DFT results

InMoTiC (space group No. 186) by DFT-PBEsol => lowest optical phonon at the zone centre (negative if imaginary) 68.21 cm⁻¹, resistivity from phonons at 300 K (in the basal plane) 22.30 μΩ cm, resistivity from phonons at 300 K (along c) 37.92 μΩ cm, electron-phonon coupling constant λ 0.296, electrons' mean free path at 300 K 6.807 nm
Al2Cu3ScO6 (space group No. 164) by hybrid DFT (HSE06) => theoretical band gap 3.41 eV
ordered InP0.5As0.25Sb0.25 (space group No. 121) by DFT-PBEsol => elastic constant C44 34.87 GPa, Poisson's ratio (Hill average) 0.296, Vickers hardness (empirical estimate) 4.031 GPa, longitudinal speed of sound in a polycrystal 4.173 km/s, transverse speed of sound in a polycrystal 2.248 km/s, elastic Debye temperature 245.4 K
Ti6CN5 (space group No. 162) by DFT (LDA) => density of states within about 0.4 eV of the Fermi level 0.346 states/eV per atom
Cd3BeSeTe3 (space group R3m) by hybrid DFT (HSE06) => density 5.525 g/cm³, mean distance to the nearest neighbour 2.608 Å, lattice constant a 4.395 Å, lattice constant c 43.55 Å, mean distance from the Be site to its 4 nearest neighbours 2.527 Å
Ni2Ta (space group No. 71) by DFT-PBEsol => density of states within about 0.2 eV of the Fermi level 0.446 states/eV per atom, mean Fermi velocity 4.106 10⁵ m/s, shear modulus (Hill average) 84.86 GPa, Young's modulus (Hill average) 227.3 GPa, Poisson's ratio (Hill average) 0.339, longitudinal speed of sound in a polycrystal 5.192 km/s
RbScO2 (space group No. 194) by DFT (r2SCAN) => lowest optical phonon at the zone centre (negative if imaginary) -108.3 cm⁻¹, mean electronic relative permittivity 3.648, long-wavelength refractive index (mean over directions) 1.910
CoZr5 (space group No. 123), in the Ti5Co lattice by DFT-PBEsol => lowest optical phonon at the zone centre (negative if imaginary) 86.66 cm⁻¹
ZnAg3La4 (space group No. 123), at 4 gigapascals by hybrid DFT (HSE06) => volume 26.1 Å³ per atom
PdSbAs (space group No. 31), biaxially strained by -0.8% in the (001) plane by DFT (LDA) => density of states within about 0.2 eV of the Fermi level 0.402 states/eV per atom, energy relative to the unstrained cell 1.807 meV/atom, mean in-plane stress, positive in tension -1.713 GPa
Sr3CaMg6Ga2 (space group R3m) by PET-OMat-S (machine-learned potential) => shear modulus (Hill average) 12.97 GPa, Young's modulus (Hill average) 33.06 GPa, highest zone-centre vibration of the computed cell 290.9 cm⁻¹, energy of mixing from Ca2Mg3Ga and Sr2Mg3Ga in the R-3m structure 1.547 meV/atom, Poisson's ratio (Hill average) 0.274, longitudinal speed of sound in a polycrystal 3.809 km/s
SrNa2AsF (space group No. 123) by MS2 => theoretical smallest direct gap 1.068 eV
MoTi (space group No. 38) by DFT-PBEsol => volume 15.5 Å³ per atom
B1 YSb by DFT-PBEsol => density of states within about 0.4 eV of the Fermi level 0.152 states/eV per atom, shear modulus (Hill average) 37.22 GPa, Young's modulus (Hill average) 94.01 GPa, elastic constant C11 163.0 GPa, elastic constant C12 17.61 GPa, elastic constant C44 22.94 GPa
OsLaSi3 (space group No. 107) by MACE-MPA-0 (machine-learned potential) => formation energy -0.67 eV per atom
PbBa2SrTeSe3 (space group No. 6) by hybrid DFT (HSE06) => theoretical band gap 2.80 eV